Computed values

formula & symmetry & functional & remark & magnetization M [Bohr magnetons per atom] \\
\hline
CsY4In5 & P4/mmm & PBE & - & 0.0 \\
Os$_{3}$IrB$_{4}$ & P$\bar{6}$m2 & r2SCAN & - & 0.0 \\
LaNi & Pm-3m & r2SCAN & - & 0.0 \\
Li$_{3}$GaO$_{3}$ & C222$_{1}$ & r2SCAN & - & 0.0 \\
ScPdAl$_{2}$ & Cmcm & r2SCAN & - & 0.0 \\
ErMn2Ge2 & I4/mmm & r2SCAN & 4f moments left out & 0.0 \\
wurtzite AlSb & - & r2SCAN & - & 0.0 \\
Y$_{2}$Ni$_{2}$Pb & Cmmm & r2SCAN+rVV10 & - & 0.0 \\
PbTm2S4 & No. 62 & r2SCAN & 4f moments left out & 0.0 \\
LiSbTeO6 & R3 & r2SCAN+rVV10 & - & 0.0 \\
TiNi$_{6}$Si & P4/mmm & r2SCAN & - & 0.0 \\
YPd3B & Pm-3m & r2SCAN+rVV10 & - & 0.0 \\
BeGa2As2I2 & P-421m & r2SCAN+rVV10 & - & 0.0 \\
RuB2 & Pmmn & r2SCAN & - & 0.0 \\
SmY$_{2}$Pd$_{2}$ & R$\bar{3}$ & r2SCAN & 4f moments left out & 0.0 \\
TiCoGa$_{4}$Ge & P4/mmm & PBE & - & 0.0 \\
La$_{3}$Ni$_{2}$B$_{2}$N$_{3}$ & I4/mmm & r2SCAN & - & 0.0 \\
Nb5CuSn3 & P63/mcm & r2SCAN & - & 0.0 \\
Nb$_{4}$VSi$_{3}$ & P$\bar{3}$1m & r2SCAN & - & 0.0 \\
RaAu$_{2}$ & P6/mmm & PBE & - & 0.0 \\
SrGaGeH & P3m1 & r2SCAN & - & 0.0 \\
LiBiTeO6 & P312 & r2SCAN+rVV10 & - & 0.0 \\
HfNiPb & F-43m & r2SCAN+rVV10 & - & 0.0 \\
LiGa$_{3}$O$_{5}$ & C2/m & r2SCAN & - & 0.0 \\